First-principles data

| Crystal | Case | Theory | Remark | Result |
|---|---|---|---|---|
| dissociation of adsorbed CH₃CH(CH₂)NC(CH₃)NCH(CH₃)CH₃ into adsorbed CH₃CH(CH)NC(CH₃)NCH(CH₃)CH₃ and H on the Al/Co-terminated CoAl(110) surface | - | harmonic transition-state theory on RPBE//rev-vdW-DF2 | the program warned about an electronic state | log₁₀ of the forward rate constant kf (s⁻¹) at 200 °C 9.7; log₁₀ of the forward rate constant kf (s⁻¹) at 300 °C 10.4; log₁₀ of the forward rate constant kf (s⁻¹) at 400 °C 10.8; log10 of the site-normalized backward rate constant in s⁻¹ at unit coverages, 300 °C 7.8 |
| reduced-density amorphous InGaZnO₄ (ρ = 5.24 g cm⁻³) | O atom (bonded to 3 In; 3.54 Å from the defect) at an O vacancy holding one H (charge +1; as H on metal; the missing O was bonded to 1 In and 2 Zn; nearest metals Zn at 1.8 Å, In at 2.2 Å, Zn at 2.9 Å, Ga at 3.1 Å and Ga at 3.2 Å) | HSE06 on r2SCAN geometries | such values missed their lab check; a learned potential made the glass | ¹⁷O quadrupole coupling C_Q (eQV_zz/h) 5.10 MHz |